Computed values

When a Pt-on-Al substitution (Pt_Al) in cubic purple plague [Fm-3m, #225] is calculated with r2SCAN, the net Bader charge of platinum is -1.05 e, the magnetic moment on the Pt atom is 0 Bohr magnetons, the relaxation volume is 1.0 Å³, the nearest Pt–Au separation is 2.77 Å and the nearest Pt–Al separation is 2.87 Å.
We ran r2SCAN on a Pt-on-Hf substitution (Pt_Hf) in HZO [Pc, #7] (polar orthorhombic phase, Hf and Zr in alternate (001) planes, charge -4, atom: Pt with 3 O at 2.03 to 2.40 Å, 1 Hf at 2.61 Å and 2 Zr at 2.73 to 2.89 Å, part of the defect) and found that its ground-state Bader charge of Pt is 0.03 e.